rhombohedral silicon carbide (SiC) in R3m, No. 160, neutral lithium interstitial, biaxial ε∥ = +2% on (111), 54 atoms/cell by rSCAN => calculated widest gap near the Fermi level 1.579 eV, calculated gap between filled and empty levels 0.000 eV; vs experimental value: undoped SiC (4H, P63mc): band gap = 3.27 eV (indirect, exciton gap)
half-Heusler TiPtGe in F-43m, No. 216, substitutional gold on the platinum site, 1 of 8 replaced by LDA => calculated widest gap near the Fermi level 0.862 eV, calculated gap between filled and empty levels 0.000 eV